Simulation summary

Within PBE0-D3(BJ)//ωB97X-D3(BJ), gaseous TiCpH⁻ (quartet, anion of: (cyclopentadienyl)hydridotitanium) (remark: the doublet is spin-contaminated, so the true gap may differ much; a ground state's spin is unsure; more diffuse functions might bind the anion more) is found to have an E$_{el}$(doublet) − E$_{el}$(quartet) of 0.21 eV.
Within r2SCAN-D4//ωB97X-D3(BJ), gaseous Co(MeCp)H (name: hydrido(methylcyclopentadienyl)cobalt) (remark: the doublet is spin-contaminated, so the true gap may differ much) is found to have an E$_{el}$(doublet) − E$_{el}$(quartet) of 0.35 eV.
Within ωB97M-V//ωB97X-D3(BJ), gaseous IrF3⁻ (quartet, anion of: iridium trifluoride) (remark: a ground state's spin is unsure) is found to have an E$_{el}$(doublet) − E$_{el}$(quartet) of 0.04 eV.
Within ωB97M-V//ωB97X-D3(BJ), gaseous NiFCl⁺ (quartet, cation of: chlorofluoronickel) (remark: the doublet is spin-contaminated, so the true gap may differ much; a ground state's spin is unsure) is found to have an E$_{el}$(doublet) − E$_{el}$(quartet) of 0.14 eV.